Calculated properties

A pair made of substitutional aluminum and the nickel interstitial (Al_Si–Ni_i) in diamond cubic silicon (space group Fd-3m, No. 227) (charge 0, spin 1/2, about Cs symmetry, nucleus: Ni with 5 Si at 2.31 to 2.38 Å and 1 Al at 2.36 Å, part of the defect and with the most spin) was studied in DD-PBE0 on HSE06 geometries (remark: transition-metal guests' couplings missed their lab check; much of the isotropic part may be the PAW potential's error; the orbital term is left out, and may be large), where its A_iso(⁶¹Ni) equals 38.1 MHz.